Calculated properties

Crystal & Theory & Energy to give off O2 [eV per molecule] & Mass that the first step gives off as O2 [%] \\
\hline
Ruddlesden–Popper Ba3Sn2O7 & r2SCAN & 6.40 & 2.1 \\